DFT results

1. hydroxylated α-quartz SiO2(0001) (9.7 geminal silanols/nm²), ordered monolayer of the aminosilane C22H49NSi (O-H* + R-SiMe2(NMe2) → O-SiMe2R* + HNMe2, R = octadecyl): rev-vdW-DF2 (remark: not checked against measurements; a small difference, which magnifies errors) ΔE_rxn per additional molecule for a coverage change from 1.95 to 2.44 nm⁻² (exothermic if negative) -1.3 eV, ΔE_rxn per additional molecule for a coverage change from 2.44 to 3.25 nm⁻² (exothermic if negative) -0.2 eV
2. bare monoclinic HfO2(-111) substrate, ordered monolayer of the sulfonic acid C12H26O3S (R-SO3H → RSO3* + H*, R = dodecyl, H* on a surface anion): optB88-vdW on rev-vdW-DF2 geometries (remark: not checked against measurements; a small difference, which magnifies errors) ΔE_rxn per additional molecule for a coverage change from 2.29 to 4.58 nm⁻² (exothermic if negative) -2.9 eV
3. bare Cu(111) slab, inhibitor layer of 1,2-ethanedithiol (bound by ethanedithiol → C2H5S2* + ½ H2), 1.48 nm² supercell: RPBE//r2SCAN+rVV10 (remark: r2SCAN+rVV10 missed its lab check on layers' densities and losses) incremental reaction energy per molecule from 4 to 4.7 molecules per nm² -1.13 eV, incremental reaction energy per molecule from 4.7 to 5.4 molecules per nm² 0.05 eV, incremental reaction energy per molecule from 5.4 to 6.1 molecules per nm² -0.01 eV, incremental reaction energy per molecule from 6.1 to 6.7 molecules per nm² 3.83 eV
4. bare Mo(110) slab, inhibitor layer of phenylphosphonic acid (bound by PhPO3H2 → PC6H6O3* + ½ H2), 1.54 nm² supercell: rev-vdW-DF2//r2SCAN+rVV10 (remark: r2SCAN+rVV10 missed its lab check on layers' densities and losses) incremental reaction energy per molecule from 0 to 0.7 molecules per nm² -4.83 eV, incremental reaction energy per molecule from 0.7 to 1.3 molecules per nm² -4.88 eV, incremental reaction energy per molecule from 1.3 to 2 molecules per nm² -5.11 eV, incremental reaction energy per molecule from 2 to 2.6 molecules per nm² -1.32 eV
5. pristine (111) face of Cu2O, ordered monolayer of the thiol C8H18S (R-SH → RS* + H*, R = octyl, H* on a surface anion): BEEF-vdW on rev-vdW-DF2 geometries (remark: not checked against measurements; a non-stoichiometric surface may be more stable; a small difference, which magnifies errors; at one density or more, the molecules pull a cation off the surface, and may etch it; at one density or more, includes a rearrangement of the surface) ΔE_rxn per additional molecule for a coverage change from 3.23 to 4.84 nm⁻² (exothermic if negative) -1.6 eV
6. bare W(110) slab, inhibitor layer of butylamine (bound by BuNH2 → C4H10N* + ½ H2), 1.48 nm² supercell: r2SCAN+rVV10 (remark: this method missed its lab check on layers' densities and losses; this form may be reached only by further steps) incremental reaction energy per molecule from 0 to 0.7 molecules per nm² -1.80 eV, incremental reaction energy per molecule from 0.7 to 1.3 molecules per nm² -1.77 eV, incremental reaction energy per molecule from 1.3 to 2 molecules per nm² -1.75 eV, incremental reaction energy per molecule from 2 to 2.7 molecules per nm² -1.77 eV, incremental reaction energy per molecule from 2.7 to 3.4 molecules per nm² -1.66 eV, incremental reaction energy per molecule from 3.4 to 4 molecules per nm² -1.81 eV
7. bare Ru(0001), ordered monolayer of the carboxylic acid C3H6O2 (R-COOH → RCOO* + ½ H2, R = ethyl): optB88-vdW on rev-vdW-DF2 geometries (remark: not checked against measurements; a small difference, which magnifies errors) ΔE_rxn per additional molecule for a coverage change from 3.97 to 4.54 nm⁻² (exothermic if negative) -2.4 eV, ΔE_rxn per additional molecule for a coverage change from 4.54 to 5.29 nm⁻² (exothermic if negative) -1.4 eV
8. bare monoclinic WO3(001) substrate, ordered monolayer of the thiol C4H10S (R-SH → RS* + H*, R = butyl, H* on a surface anion): rev-vdW-DF2 (remark: not checked against measurements; a small difference, which magnifies errors; at one density or more, protons moved, so the layer isn't quite the equation's product) ΔE_rxn per additional molecule for a coverage change from 1.84 to 3.69 nm⁻² (exothermic if negative) -1.3 eV